First-principles data

## HCl-assisted oxidation by H2O2 in water of the Ge-Si bond in a GeH(SiH3)(OH)-SiH3 cluster representing SiGe, 3 further explicit waters, etchant at 1 mol/L, its parts already together, multistep oxidation
ωB97M-V/SMD//B3LYP-D4 results
remark: this method missed its lab check
Gibbs energy ΔG of the post-reactive complex relative to the reactants at infinite separation (25 °C): -447.2 kJ mol⁻¹

## bare Al(111), ordered monolayer of the phosphonic acid C11H25O3P (R-PO(OH)2 → RPO3H* + ½ H2, R = undecyl), 4.15 molecules per nm², 2 per cell
optB88-vdW on rev-vdW-DF2 geometries results
remark: not checked against measurements; noisy by about 0.05 eV
Φ_bare: 4.21 eV

## bare Cu(111), N atom (bonded to 2 C and Si, and to Cu of the surface) of intact adsorbed SiH3(NEt2), coverage 1.14 per nm²
r2SCAN ΔSCF on r2SCAN+rVV10 geometries results
remark: its lab check passed, but had no case like this
N 1s BE (vs. EF, one-point calibration to experiment): 398.72 eV

## the gas-phase protolysis Ti(OH)F3 + H2O → Ti(OH)2F2 + HF
ωB97X-D3(BJ) results
ΔS‡ (298 K, 1 bar, singlet path, vs. separated reactants): -161.6 J/(mol K)
zero-point energy correction to the activation enthalpy from separated reactants (singlet pathway): 1.9 kJ mol⁻¹

## an intermediate of the gas-phase oxidative addition NbCp(CO)3 + SiH2Cl2 → NbH(SiHCl2)Cp(CO)3, singlet, with both the old and the new bonds
PW6B95-D3(BJ)//ωB97X-D3(BJ) results
remark: not checked against measurements
ΔH_298 with respect to the isolated reactants: -104.5 kJ mol⁻¹

## surface step Si3H8* + Cl* → SiH3SiH2SiH2* + HCl* on the Co/Si-terminated CoSi(100) surface at a preadsorbed Cl coverage of 8.5 nm⁻², 1.17 nm² cell
harmonic transition-state theory on r2SCAN+rVV10//rev-vdW-DF2 results
remark: the same calculation in rev-vdW-DF2 missed its lab check on clean surfaces' barriers; the surface itself rearranges; the layer rearranges into a higher form than its reference, and a lower one may exist; the barrier may be too high, as the path starts above the reactants' lowest state; the slab's lower magnetic state isn't used
base-10 logarithm of the per-site reverse rate constant in s⁻¹ at 300 °C and unit coverages: -4.1

## OH-terminated α-cristobalite SiO2(101) with 4.9 single Si-OH groups per nm², band of the Si-O stretch of OH bonded to Si (mixed with the bend of OH bonded to Si; motion of the slab's own bonds; 8 modes per cell) at the reacting site before the step O-H* + MoCl5 → O-MoCl4* + HCl, 1.6 nm² cell
DFT-PBEsol results
remark: not checked against measurements; rough, from few k-points
sum of the two in-plane components of the infrared intensity per cell: 960 km/mol

## product complex of the gas-phase abstraction Ru(EtCp)2 + F → Ru(cyclo[C(CH2CH2)CHCHCHCH])(EtCp) + HF, doublet
r2SCAN-D4//ωB97X-D3(BJ) results
remark: not checked against measurements
ΔH_298 with respect to the isolated reactants: -189.0 kJ mol⁻¹

## amorphous In-Ga-Zn oxide (In:Ga:Zn = 1:3:2), O atom (bonded to 1 In and 2 Ga; 2.94 Å from the defect) at interstitial H (charge -1; as H on metal; nearest metals In at 1.8 Å, In at 2.3 Å, Ga at 2.4 Å, Ga at 2.7 Å and Ga at 3.1 Å)
DFT (r2SCAN) results
remark: such values missed their lab check; a learned potential made the glass; usually not the lowest form at this charge; includes a lasting rearrangement of the glass
¹⁷O NMR quadrupolar coupling parameter C_Q: 5.50 MHz
quadrupolar asymmetry parameter ηQ: 0.10

## bare (110) face of GaAs, C atom (bonded to O and 2 C, and to As of the surface) of intact adsorbed hexafluoroacetylacetone (enol), coverage 0.74 per nm²
r2SCAN ΔSCF on r2SCAN+rVV10 geometries results
remark: its lab check passed, but had no case like this
C 1s binding energy (referenced to the vacuum level of the adsorbate-free surface, calibrated to one measured line): 291.56 eV

## gaseous EtCOOH, name: propionic acid
G0W0@ωB97X-D3(BJ)//ωB97X-D3(BJ) results
BE of occupied level 7 (levels counted from the highest, degeneracies grouped): 16.7 eV
BE of occupied level 8 (levels counted from the highest, degeneracies grouped): 16.9 eV
BE of occupied level 9 (levels counted from the highest, degeneracies grouped): 17.2 eV
BE of occupied level 10 (levels counted from the highest, degeneracies grouped): 19.9 eV

## AlH3(N(CH3)3) adsorbed on Al-terminated RuAl(100) precovered with 2.5 (EtCp) per nm², 1.61 nm² cell
optB88-vdW//rev-vdW-DF2 results
remark: the same calculation in rev-vdW-DF2 missed its lab check on clean surfaces; the layer rearranges into a higher form than its reference, and a lower one may exist; the search may have missed a lower arrangement of the layer
adsorption energy E_ads (negative = bound): -1.50 eV

## a-InGaZnO (In:Ga:Zn = 1:4:1), O atom (bonded to 3 Ga at 1.80 to 2.08 Å), defect-free, quenched sample 7
LAK on r2SCAN geometries results
remark: such values missed their lab check; a learned potential made the glass
¹⁷O NMR quadrupolar coupling parameter C_Q: 4.20 MHz

## a 5-atom In cluster on Ir(111), lowest flat-lying form
r2SCAN+rVV10 results
min. d(In–In), intracluster: 3.03 angstrom
shortest distance to a surface Ir atom: 2.70 angstrom
net atomic charge summed over the cluster, Bader method: 2.15 e
Hirshfeld net spin population N↑ − N↓ of the cluster: 0.0 μB
E_adh, frozen free-cluster reference (positive = bound): 12.59 eV

## O3 adsorbed on Ru(0001) precovered with 4.9 C2H5 per nm², 1.02 nm² cell
rev-vdW-DF2 results
remark: includes a transfer of charge that depends on the cell, and is probably overstated; an adsorbed state may be short-lived; only a state on top of the layer, and a chemisorbed one may have been missed; it may split as it lands; the layer has a lower arrangement that the search missed; the search may have missed a lower arrangement of the layer
maximum O-O bond length within the adsorbate: 1.35 angstrom

## amorphous Ga-Zn oxide (Ga:Zn = 1:2), O atom (bonded to 4 Zn; 3.04 Å from the defect) at an O vacancy (charge 0; the missing O was bonded to 1 Ga and 3 Zn; nearest metals Zn at 1.4 Å, Ga at 1.7 Å, Zn at 2.5 Å, Zn at 2.7 Å and Zn at 2.8 Å)
LAK on r2SCAN geometries results
remark: such values missed their lab check; a learned potential made the glass
¹⁷O NMR quadrupolar coupling parameter C_Q: 3.76 MHz

## silicon (100)-(2×1) with a single hydrogen on each dimer atom, etch step (*Si)2SiI2 + I(g) → (*Si)SiI3 + *Si• (I• breaking the Si-Si back bond; once the site has reacted with 1 HI), 1.18 nm² cell
HSE06-D3(BJ)//r2SCAN+rVV10 with a CCSD(T) cluster correction results
remark: not checked against measurements; without the halogen atom's spin-orbit coupling
adsorption energy before reaction (negative if bound): -0.42 eV

## a free-standing (100) film of 6 cation layers cut from antipolar orthorhombic (Pbca) ZrO2, indexed on a 10.1 × 5.3 × 5.1 Å cell, with 1 × (O added as a peroxide) on each face per 27 Å² cell
PBEsol on r2SCAN+rVV10 geometries results
remark: not checked against measurements; the bare film is only metastable
peroxide formation energy per added O, referenced to the clean slab and O2 (negative = exothermic): 0.128 eV

## LiIr3 in Imm2
r2SCAN + SOC results
remark: not checked against measurements
Fermi surface area (both spin channels included): 36.1 Å⁻²
Fermi velocity averaged over the Fermi surface: 5.52 ×10⁵ m/s
Fermi-level DOS per atom: 0.649 states/(eV atom)

## (0001)-oriented beta-Si3N4 with surface concentrations of 6.0 NH2/nm2 and 6.0 NH/nm2, reaction N-H* + N-Ta(NH2)4* → (N)2Ta(NH2)3* + NH3 (condensation; following N-H* + TaCl5 → N-TaCl4* + HCl and then N-TaCl4* + NH3 → N-TaCl3(NH2)* + HCl and then N-TaCl3(NH2)* + NH3 → N-TaCl2(NH2)2* + HCl and then N-TaCl2(NH2)2* + NH3 → N-TaCl(NH2)3* + HCl and then N-TaCl(NH2)3* + NH3 → N-Ta(NH2)4* + HCl; the grafted Ta is bonded to one NH of the surface), 1.50 nm² cell
transition-state theory on HSE06-D3(BJ)//r2SCAN+rVV10 with a ωB97M-V cluster correction results
remark: not checked against measurements; may be largely strain
base-10 logarithm of the rate constant in s⁻¹ for crossing the activation barrier at 100 °C: -4.9
base-10 logarithm of the rate constant in s⁻¹ for crossing the activation barrier at 200 °C: -1.6
base-10 logarithm of the rate constant in s⁻¹ for crossing the activation barrier at 300 °C: 0.6
base-10 logarithm of the rate constant in s⁻¹ for crossing the activation barrier at 400 °C: 2.1

## cubic Sc2O3 in Ia-3, Be on Sc's site, on the 24d site with 6 O neighbours at a mean 2.12 Å
r2SCAN with HSE06 band edges results
remark: a charge may not be stable; the host's gap may be too narrow; the carriers probably lie mostly on the host's atoms; this method missed its lab check
charge-state transition level (3+/2+) referenced to the VBM: 0.64 eV
charge-state transition level (3+/2+) under the CBM: 5.05 eV
charge-state transition level (2+/+) referenced to the VBM: 0.84 eV
charge-state transition level (2+/+) under the CBM: 4.86 eV

## amorphous Ga2O3 (a-Ga2O3), O atom (bonded to 3 Ga; 3.36 Å from the defect) at interstitial H (charge -1; as H on metal; nearest metals Ga at 1.6 Å, Ga at 1.8 Å, Ga at 3.3 Å, Ga at 3.3 Å and Ga at 3.4 Å)
HSE06 on r2SCAN geometries results
remark: such values missed their lab check; a learned potential made the glass; usually not the lowest form at this charge
¹⁷O NMR quadrupolar coupling parameter C_Q: -5.05 MHz

## reaction Cu(CH3C(O)CHC(CH2)O)(acac)* → Cu(acac)* + CH3C(O)CHC(CH2)O* on Al/Cu-terminated θ-CuAl2(101), acac: acetylacetonate
harmonic transition-state theory on r2SCAN+rVV10//rev-vdW-DF2 results
remark: the same calculation in rev-vdW-DF2 missed its lab check on barriers; the saddle has no imaginary mode on a rigid slab; further bonds break past the saddle
log10 kf(200 °C) in s⁻¹: 12.4
log10 kf(300 °C) in s⁻¹: 12.4
log10 kf(400 °C) in s⁻¹: 12.4
base-10 logarithm of the per-site reverse rate constant in s⁻¹ at 300 °C and unit coverages: 8.1

## zinc-blende AlAs, aluminum on the arsenic site (AlAs), net spin 3 μB at charge +1 and 2 μB at charge 0
DD-r2SCAN results
remark: such values missed their lab check
emission bandwidth at 0 K for hole capture by a center of charge 0: 0.20 eV

## breaking of the Si-O bond in a cluster model of SiO2, Si(OSiH3)2(OH)-OH, on reaction with H2PO4⁻ in the aqueous phase, 3 further explicit waters, etchant at 1 mol/L, associative path
LC-ωPBE-D3(BJ)/SMD//B3LYP-D4 results
remark: this method missed its lab check
activation free energy at 25 °C (largest rise from the reactants or any earlier minimum): 44.1 kJ mol⁻¹
log10 of the pseudo-first-order Eyring rate constant per bond in s⁻¹ at 25 °C and 1 mol/L etchant: 5.1

## boundary diffusion of Si along the Σ5 (001) TGB in face-centered cubic Rh
DFT (r2SCAN) results
remark: this method missed its lab check
energy of substitutional Si relative to the lowest-energy Si configuration there: 0.00 eV
energy difference between the substitutional Si–vacancy pair on Rh sites and the most stable state of Si there: 1.09 eV
energy difference between the Si interstitial or interstitialcy and the most stable state of Si there: 0.48 eV

## w-AlN, complex formed by a magnesium dopant on an aluminum site and a hafnium dopant on an aluminum site (MgAl–HfAl), charge -1, spin 1/2, about Cs symmetry, nucleus: N with 3 Al at 1.87 to 1.89 Å and 1 Hf at 2.12 Å, 2.12 Å from the atom with the most spin
PBEsol on HSE06 geometries results
¹⁴N NQCC: 0.55 MHz
Voronoi spin population of the atom: 0.046 electrons

## pre-reaction complex of the gas-phase protolysis MoCl4 + H2O2 → Mo(OOH)Cl3 + HCl, triplet
ωB97X-D3(BJ) results
d(H–Cl) for the bond formed by the reaction: 2.30 angstrom
hydrogen-chlorine bond order from Mayer analysis for the bond that the reaction forms: 0.07

## CO adsorbed on hydroxylated tetragonal SrTiO3(001), SrO-terminated, with 3.3 OH bridging two Sr and 3.3 lattice OH per nm², coverage 0.83 per nm², intact
RPBE-D3//r2SCAN+rVV10 results
remark: not checked against measurements; the real surface's reconstruction is left out; the surface is metastable, as it has a lower form; a bond of the surface opens
adsorption energy (negative if bound): 0.08 eV

## CuAu-I ordered InGaAs2, complex formed by the arsenic vacancy and a zinc dopant on a gallium site (VAs–ZnGa), In and Ga in alternate (001) planes (the real alloy is mostly random), charge +2, atom: In with 3 As at 2.57 to 2.58 Å, 3.1 Å from the defect
DFT (r2SCAN) results
ground-state q_Bader(In): 0.66 e
In Bader charge variation ΔQ with respect to the perfect lattice: -0.05 e

## the aqueous cleavage of the Si-F bond of Si(SiH3)3-F (a cluster model of silicon after a halogen's etch) by water, no further explicit waters, etchant at 1 mol/L, direct path with no adduct
DLPNO-CCSD(T)/CBS//B3LYP-D4 plus ωB97M-V/SMD solvation results
remark: this method missed its lab check
free energy of the pre-reaction complex with respect to the isolated reactants at 25 °C: 17.5 kJ mol⁻¹
ΔG(separated reactants → TS, 25 °C) for concerted Si–O formation, Si–F cleavage and H transfer: 140.7 kJ mol⁻¹
Gibbs energy ΔG of the post-reactive complex relative to the reactants at infinite separation (25 °C): 37.3 kJ mol⁻¹

## YAl3N4 in Cm, interstitial K, an ordered alloy
DFT (r2SCAN) results
QTAIM charge of the K atom with the defect in the +1 charge state: 0.66 e